bare RuAl(110), C atom (bonded to O and Ru, and to 2 Ru and Al of the surface; one of 3 alike) of intact adsorbed tricarbonyl(1,3-cyclohexadiene)ruthenium, coverage 1.00 per nm² | PBEsol ΔSCF on r²SCAN+rVV10 geometries (remark: its lab check passed, but had no case like this) | Fermi-referenced C 1s XPS binding energy calibrated to a single measured peak 285.63 eV
p(2×1)-O/Mo(110) (0.5 ML, threefold hollow), C atom (bonded to 4 C) of intact adsorbed tBuCOOH, 0.89 nm⁻² coverage | PBEsol ΔSCF on r²SCAN+rVV10 geometries (remark: its lab check passed, but had no case like this; the hole is probably overscreened in this small cell) | Fermi-referenced C 1s XPS binding energy calibrated to a single measured peak 285.90 eV
adsorbate-free W (110) facet, C atom (bonded to 3 H and O) of intact adsorbed SiMe3(OMe), 0.88 nm⁻² coverage | r²SCAN ΔSCF on r²SCAN+rVV10 geometries (remark: its lab check passed, but had no case like this) | Fermi-referenced C 1s XPS binding energy calibrated to a single measured peak 286.42 eV
bare diamond(100), with symmetric dimers (2×1), surface C atom (bonded to 4 C; 0.7 Å below the surface's top heavy atom; one of 16 alike) | HSE06 ΔSCF on r²SCAN+rVV10 geometries | C 1s BE (vs. E_vac, one-point calibration to experiment) 290.99 eV | C 1s relative binding energy (substrate line set to zero) -0.01 eV
adsorbate-free Ru (0001) facet, C atom (bonded to 2 H, C and S) of intact adsorbed EtSH, 0.99 nm⁻² coverage | RPBE ΔSCF on r²SCAN+rVV10 geometries (remark: its lab check passed, but had no case like this; at best metastable, as a reacted form is lower) | Fermi-referenced C 1s XPS binding energy calibrated to a single measured peak 284.99 eV
SiO2(101) (α-cristobalite, 4.9 Si–CH3 nm⁻²), C atom (in C5H8O2; bonded to H and 2 C) of reacted acetylacetone (enol) (turned into C6H11O2 (with CH3 from the slab, on Si)), 0.61 nm⁻² coverage | PBEsol ΔSCF on r²SCAN+rVV10 geometries (remark: its lab check passed, but had no case like this; other products may be lower) | C 1s binding energy (referenced to the vacuum level of the adsorbate-free surface, calibrated to one measured line) 288.79 eV
bare Pnma-NiSi(010) (shortest cell edge along b), C atom (bonded to O and Co, and to Si of the surface) of intact adsorbed CoCp(CO)2, 0.89 nm⁻² coverage | PBEsol ΔSCF on r²SCAN+rVV10 geometries (remark: its lab check passed, but had no case like this; the thin slab distorts; the surface is metastable, as it has a lower form; partly dissociated, with a bond stretched by over 18%; a bond of the surface opens) | Fermi-referenced C 1s XPS binding energy calibrated to a single measured peak 285.60 eV
OH-terminated m-HfO2(-111) (terminal OH: 2.3 nm⁻², bridging OH: 2.3 nm⁻²), C atom (bonded to 3 H and C; one of 3 alike) of intact adsorbed tBuCOOH, 0.76 nm⁻² coverage | PBEsol ΔSCF on r²SCAN+rVV10 geometries (remark: its lab check passed, but had no case like this; at best metastable, as a reacted form is lower) | C 1s binding energy (referenced to the vacuum level of the adsorbate-free surface, calibrated to one measured line) 289.88 eV
hydroxylated bixbyite Y2O3(111), with 3.1 bridging OH per nm², C atom (in C3H9Si; bonded to 3 H and Si; one of 3 alike) of the adsorbed product of the step O-H* + SiMe3(NMe2) → O-SiMe3* + HNMe2, coverage 0.52 per nm² | HSE06 ΔSCF on r²SCAN+rVV10 geometries (remark: its lab check passed, but had no case like this; the product may have lower forms) | C 1s binding energy (referenced to the vacuum level of the adsorbate-free surface, calibrated to one measured line) 288.82 eV
Ir(111) surface with a 1/4 ML (2×2) oxygen overlayer in fcc hollow sites, C atom (bonded to 3 H and N; C-N 1.45 Å; one of 4 alike) of intact adsorbed ZrCp(NMe2)3, 0.98 nm⁻² coverage | RPBE ΔSCF on r²SCAN+rVV10 geometries (remark: its lab check passed, but had no case like this; the hole is probably overscreened in this small cell; a charge-transfer final state, so the main line may lie higher) | Fermi-referenced C 1s XPS binding energy calibrated to a single measured peak 285.45 eV
amorphous Al2O3 with 7.2 OH groups/nm², C atom (in C2F3O2; bonded to 2 O and C) of reacted CF3COOH (split into C2F3O2 (on Al) and H (on O)), 0.90 nm⁻² coverage | HSE06 ΔSCF on r²SCAN+rVV10 geometries (remark: its lab check passed, but had no case like this; one small patch, and a learned potential made the glass; the surface is metastable, as it has a lower form; other products may be lower; less sure, as electrons probably drifted into a level that the hole pulls down) | C 1s binding energy (referenced to the vacuum level of the adsorbate-free surface, calibrated to one measured line) 294.90 eV
(111) face of silicon whose topmost atoms each carry a single chlorine atom, C atom (in C2H6Al; bonded to 3 H and Al; one of 2 alike) of reacted AlMe3 (split into C2H6AlCl (with Cl from the slab, with no bond to the surface) and CH3 (on Si)), 0.87 nm⁻² coverage | HSE06 ΔSCF on r²SCAN+rVV10 geometries (remark: its lab check passed, but had no case like this; other products may be lower) | C 1s binding energy (referenced to the vacuum level of the adsorbate-free surface, calibrated to one measured line) 288.74 eV
adsorbate-free Rh (111) facet, C atom (bonded to 3 H and Al, and to Rh of the surface) of intact adsorbed AlMe2(OiPr), 1.01 nm⁻² coverage | r²SCAN ΔSCF on r²SCAN+rVV10 geometries (remark: its lab check passed, but had no case like this; partly dissociated, with a bond stretched by over 18%; at best metastable, as a reacted form is lower) | Fermi-referenced C 1s XPS binding energy calibrated to a single measured peak 283.62 eV
clean monoclinic ZrO2(-111) slab, C atom (bonded to 2 H, N and C; one of 3 alike) of intact adsorbed Hf(NEtMe)4, 0.75 nm⁻² coverage | PBEsol ΔSCF on r²SCAN+rVV10 geometries (remark: its lab check passed, but had no case like this) | C 1s binding energy (referenced to the vacuum level of the adsorbate-free surface, calibrated to one measured line) 290.41 eV
clean CoSi2(111) surface with Si–Co–Si trilayer termination, C atom (bonded to 3 H and Al; one of 2 alike) of intact adsorbed AlMe3, 0.91 nm⁻² coverage | RPBE ΔSCF on r²SCAN+rVV10 geometries (remark: its lab check passed, but had no case like this; at best metastable, as a reacted form is lower) | Fermi-referenced C 1s XPS binding energy calibrated to a single measured peak 282.90 eV
gaseous tris(dimethylamido)aluminium (Al(NMe2)3), C atom (bonded to 3 H and N; one of 6 alike), free molecule | HSE06 ΔSCF on r²SCAN+rVV10 geometries (remark: its lab check passed, but lacked some of these elements) | C 1s BE (vs. E_vac, one-point calibration to experiment) 291.06 eV | C 1s chemical shift referenced to the carbon atom bonded to 4 H in the free CH4 molecule 0.22 eV